| Formula | Space group | Case | Method | Result |
|---|---|---|---|---|
| orthorhombic Al3Rh5 | Cmmm, no. 65 | - | r2SCAN | unit-cell edge length a 6.374 Å; b 8.288 Å; cell length c 4.094 Å; crystallographic density D_x 9.145 g/cm^3; average nearest-neighbour interatomic distance 2.562 Å; shortest bond length from Rh to its first coordination sphere 2.500 Å |
| triclinic C12H16Cl2AuN4O2 | P-1, no. 2 | - | r2SCAN+D3(BJ) | unit-cell edge length a 3.795 Å; b 7.922 Å; cell length c 12.42 Å; crystallographic density D_x 2.322 g/cm^3; average nearest-neighbour interatomic distance 1.243 Å; shortest bond length from Cl to its first coordination sphere 2.520 Å |
| In2Al5P5Sb2 | R3m | - | HSE06 | unit-cell edge length a 4.092 Å; cell length c 70.42 Å; crystallographic density D_x 3.721 g/cm^3; average nearest-neighbour interatomic distance 2.461 Å; shortest bond length from P to its first coordination sphere 2.354 Å; maximum first-shell P–neighbour separation r_max 2.563 Å |
| trigonal Co6Ge4Pt | P3m1, no. 156 | (0001)-plane biaxial strain: +3% | PBEsol | unit-cell edge length a 4.068 Å; cell length c 10.05 Å; crystallographic density D_x 9.676 g/cm^3; average nearest-neighbour interatomic distance 2.359 Å; shortest bond length from Co to its first coordination sphere 2.308 Å; maximum first-shell Co–neighbour separation r_max 2.785 Å |